Crystal	Symmetry	Method	Remark	Energy of mixing from SnGeSe3 and SnGeS3 in the P21/c structure [meV/atom]
SnGeSe2S	P21	r²SCAN-L	doubtful: it includes the strain energy of another functional's geometry	4.351
Sn2Ge2SeS5	P21	r²SCAN-L	doubtful: it includes the strain energy of another functional's geometry	4.012